cubic CoInRuSc (F-43m) by r2SCAN => softest optical mode frequency at q = 0 (negative if unstable) 158.4 cm-1
cubic Cr2MnTi (F-43m) by r2SCAN => softest optical mode frequency at q = 0 (negative if unstable) 264.0 cm-1
trigonal AsIn4P2Sb (P3m1) by PET-OMat-S (machine-learned potential) => softest optical mode frequency at q = 0 (negative if unstable) 30.74 cm-1
monoclinic MoS5SeTi2 (Cm) by r²SCAN+D3(BJ) => softest optical mode frequency at q = 0 (negative if unstable) 90.52 cm-1
tetragonal Cd2SeTe2Zn (I-4m2), [001]–[100] shear strain: +2.4% by LDA => softest optical mode frequency at q = 0 (negative if unstable) 40.55 cm-1
hexagonal Ir6TaW (P-6m2) by PBEsol => softest optical mode frequency at q = 0 (negative if unstable) 110.2 cm-1, ρab (phonon-limited, 300 K) 15.36 μΩ-cm, phonon-limited resistivity along the c axis at room temperature 10.86 μΩ-cm, electron-phonon coupling strength λ 0.271, electron mean free path at room temperature 12.01 nm
monoclinic CdHgS2 (C2), (010) in-plane biaxial strain of +2.4%, no out-of-plane cell relaxation by PBEsol => softest optical mode frequency at q = 0 (negative if unstable) 29.29 cm-1
hexagonal AgAuIn2O4 (P-6m2), pressure: 4 GPa by HSE06 => softest optical mode frequency at q = 0 (negative if unstable) 28.58 cm-1
rhombohedral BaIKO6Sr (R3) by MACE-MPA-0 (machine-learned potential) => softest optical mode frequency at q = 0 (negative if unstable) 93.35 cm-1
monoclinic Ag2O7P2 (C2/m), [001]–[010] shear strain: +2.25% by MACE-MPA-0 (machine-learned potential) => softest optical mode frequency at q = 0 (negative if unstable) 16.79 cm-1
orthorhombic HgSe2Zn (Pmn21) by PBEsol => softest optical mode frequency at q = 0 (negative if unstable) 22.16 cm-1, mean κ_lat (T = 300 K) 1.664 W/m-K, κl,avg (300 K, no isotope scattering) 1.676 W/m-K
cubic AlH6NaSr (F-43m), [001]–[110] shear strain: +4.5% by PBEsol => softest optical mode frequency at q = 0 (negative if unstable) 59.99 cm-1, average ε∞ 4.139, long-wavelength index of refraction (isotropic average) 2.034
scheelite-type LuO4V, pressure: 20 GPa by SevenNet-l3i5 (machine-learned potential) => softest optical mode frequency at q = 0 (negative if unstable) 117.3 cm-1
tetragonal Ag2BInS4 (I-4) by r²SCAN+D3(BJ) => softest optical mode frequency at q = 0 (negative if unstable) 23.65 cm-1, average ε∞ 6.839, long-wavelength index of refraction (isotropic average) 2.615
tetragonal Au2Cu2InSn (I4mm) by r2SCAN => softest optical mode frequency at q = 0 (negative if unstable) 40.08 cm-1
triclinic CsH4Rb3Se4 (P1), [100] axis strained uniaxially by -2% by PBEsol => softest optical mode frequency at q = 0 (negative if unstable) 21.79 cm-1, average ε∞ 3.232, long-wavelength index of refraction (isotropic average) 1.798
rhombohedral F6RaSn (R-3) by r2SCAN => softest optical mode frequency at q = 0 (negative if unstable) 86.41 cm-1, average ε∞ 2.325, long-wavelength index of refraction (isotropic average) 1.525, refractive index difference ne − no 0.028
tetragonal GaMoNi2 (P4/mmm) by PBEsol => softest optical mode frequency at q = 0 (negative if unstable) 143.4 cm-1, ρab (phonon-limited, 300 K) 16.39 μΩ-cm, phonon-limited resistivity along the c axis at room temperature 20.14 μΩ-cm, electron-phonon coupling strength λ 0.499, electron mean free path at room temperature 5.272 nm
rhombohedral HgS (R3m) by PET-MAD-S 1.6 (machine-learned potential) => softest optical mode frequency at q = 0 (negative if unstable) 19.28 cm-1
Cd2Ge2AsP3 (C2) by HSE06 => softest optical mode frequency at q = 0 (negative if unstable) 61.48 cm-1
rhombohedral KRhSe2 (R3m) by rev-vdW-DF2 => softest optical mode frequency at q = 0 (negative if unstable) 101.8 cm-1
LiCo2GaO4 (I-42m) by HSE06 => softest optical mode frequency at q = 0 (negative if unstable) 179.8 cm-1
cubic Cs2H6Si (Fm-3m) by AM05 => softest optical mode frequency at q = 0 (negative if unstable) 64.86 cm-1
Sc3In2GaN6 (P3m1) by PET-OMat-S (machine-learned potential) => softest optical mode frequency at q = 0 (negative if unstable) 56.22 cm-1